Calculated properties

HSE06 predicts that HgPbSe₂ [P4̄m2, tetragonal] has a ΔE_mix vs. F4̄3m HgSe and F4̄3m PbSe of 38.57 meV atom⁻¹.
PBEsol on HSE06 bands with spin–orbit coupling gives YScAl₂N₄ [P2/m, monoclinic] (+1.2% biaxial strain in the (001) plane) a μ_n (directional avg., T = 300 K) of 312.1 cm²/Vs, an average electron mobility μ_e parallel to the strain plane at 300 K of 312.9 cm²/Vs, a μ_n (300 K, normal to strain plane) of 310.5 cm²/Vs, an isotropically averaged hole mobility (T = 300 K) of 211.8 cm²/Vs, a 300 K average hole mobility in the plane of the applied strain of 215.4 cm²/Vs and a μ_p normal to the strained plane at 300 K of 204.4 cm²/Vs.
v2-sregTM gives ordered Si₀.₅Ge₀.₁₂₅Sn₀.₃₇₅ [Cmm2, orthorhombic] (+4.5% biaxial strain in the (001) plane, other dimensions held) a DOS near E_F (about ±0.2 eV) of 0.035 states/eV per atom.
r2SCAN predicts that ScPtSb [F4̄3m, cubic] (on the lattice of YPtSb) (remark: doubtful: the gap is so narrow that the bands may be inverted) has a harmonic mean of the directional hole effective masses of 0.086 m_e.